First-principles data

| crystal | space group | theory | N(E) within ~0.2 eV of EF [states/eV per atom] | DOS spin polarization near EF [%] | largest single-site spin moment (m_max) [Bohr magnetons] |
|---|---|---|---|---|---|
| CsFe2SiAs | I4mm | PBE | 0.791 | -67.74 | 1.428 |